Computed values

| Crystal | Symmetry | Theory | Result |
|---|---|---|---|
| silver neptunium oxide (AgNpO4) | No. 14 | r²SCAN | number of electrons in occupied 4d states per Ag atom 9.8; normalized first moment of the occupied Ag 4d projected density of states about the VBM -1.93 eV; number of electrons in occupied 6d states per Np atom 1.7; normalized first moment of the occupied Np 6d projected density of states about the VBM -4.53 eV; number of electrons in occupied 5f states per Np atom 3.6; normalized first moment of the occupied Np 5f projected density of states about the VBM -2.89 eV |
| Pd-Au-Sn compound Pd5AuSn3 | No. 193 | r²SCAN | number of electrons in occupied 5p states per Sn atom 2.7; centre of gravity of the occupied Sn 5p states with respect to the Fermi energy -3.84 eV |